{"compound": "Cs₂SeF₂Cl₄", "space_group": "I4/mmm", "system": "substitutional Al impurity at the Se site (AlSe), 1 out of 4", "method": "DFT-r2SCAN", "a [angstrom]": 7.019, "length of lattice vector c [angstrom]": 10.40, "mean distance between the dopant and its 2 nearest neighbours [angstrom]": 1.743, "change in cell volume per atom [%]": -2.017}
{"compound": "L12 PdCu3", "space_group": "Pm-3m", "system": "In substituting for Cu, 1 in 24", "method": "DFT-r2SCAN", "a [angstrom]": 3.698, "mean distance between the dopant and its 12 nearest neighbours [angstrom]": 2.686, "change in cell volume per atom [%]": 2.116}
{"compound": "ScRhCoSi₂", "space_group": "I-4m2", "method": "DFT-r2SCAN", "a [angstrom]": 3.861, "length of lattice vector c [angstrom]": 9.709, "ρ [g cm⁻³]": 6.034, "average nearest-neighbor distance [angstrom]": 2.435, "shortest interatomic contact [angstrom]": 2.301}
{"compound": "BaCa₂Mg", "space_group": "C2/m", "system": "substitutional Cs impurity at the Ba site (CsBa), 1 out of 8", "method": "DFT-r2SCAN", "a [angstrom]": 8.267, "cell parameter along the b axis [angstrom]": 8.270, "length of lattice vector c [angstrom]": 10.88, "mean distance between the dopant and its 4 nearest neighbours [angstrom]": 3.762, "change in cell volume per atom [%]": 1.182}
{"compound": "RuAsTe", "space_group": "P2₁/c", "method": "DFT-r2SCAN", "a [angstrom]": 6.395, "cell parameter along the b axis [angstrom]": 6.328, "length of lattice vector c [angstrom]": 6.439, "ρ [g cm⁻³]": 8.432, "average nearest-neighbor distance [angstrom]": 2.507, "lattice parameter β (conventional cell) [°]": 113.4, "lab value": "density 8.58 g/cm³ (arsenopyrite type, 298 K, X-ray density)"}
{"compound": "Nb₂PtSi₂", "space_group": "P4/mbm", "system": "substitutional Au impurity at the Pt site (AuPt), 1 out of 6", "method": "DFT-r2SCAN", "a [angstrom]": 6.394, "length of lattice vector c [angstrom]": 3.717, "mean distance between the dopant and its 4 nearest neighbours [angstrom]": 2.557, "change in cell volume per atom [%]": 0.524}
{"compound": "B2 W₀.₅Mo₀.₅", "system": "substitutional Nb impurity at the W site (NbW), 12.5% Nb-doped", "method": "DFT-r2SCAN", "a [angstrom]": 3.170, "mean distance between the dopant and its 8 nearest neighbours [angstrom]": 2.755, "change in cell volume per atom [%]": 0.637}
{"compound": "CaAg₂Ga", "space_group": "R-3m", "method": "DFT-r2SCAN", "a [angstrom]": 4.558, "length of lattice vector c [angstrom]": 14.50, "ρ [g cm⁻³]": 6.215, "average nearest-neighbor distance [angstrom]": 2.778, "shortest interatomic contact [angstrom]": 2.699}
{"compound": "Fr₄TeO₅", "space_group": "I4", "system": "substitutional vanadium impurity at the Te site, 1 out of 4", "method": "DFT-HSE06", "a [angstrom]": 8.992, "length of lattice vector c [angstrom]": 6.391, "mean distance between the dopant and its 5 nearest neighbours [angstrom]": 1.799, "change in cell volume per atom [%]": -0.356}
{"compound": "Ag2RhAu", "space_group": "Cmmm", "method": "DFT-r2SCAN", "a [angstrom]": 3.939, "cell parameter along the b axis [angstrom]": 3.941, "length of lattice vector c [angstrom]": 8.482, "ρ [g cm⁻³]": 13.01, "average nearest-neighbor distance [angstrom]": 2.786, "avg. distance from Rh to its 12 NNs [angstrom]": 2.824}
{"compound": "La₃Ru", "space_group": "Pnma", "system": "substitutional Os impurity at the Ru site (OsRu), 1 out of 8", "method": "DFT-r2SCAN", "a [angstrom]": 7.278, "cell parameter along the b axis [angstrom]": 10.04, "length of lattice vector c [angstrom]": 6.829, "mean distance between the dopant and its 6 nearest neighbours [angstrom]": 2.940, "change in cell volume per atom [%]": 0.097}
{"compound": "TiNi3Ge2", "space_group": "P63/mmc", "system": "Si substituting for Ge, 1 in 12", "method": "DFT-r2SCAN", "a [angstrom]": 3.995, "length of lattice vector c [angstrom]": 10.85, "mean distance between the dopant and its 10 nearest neighbours [angstrom]": 2.523, "change in cell volume per atom [%]": -0.499}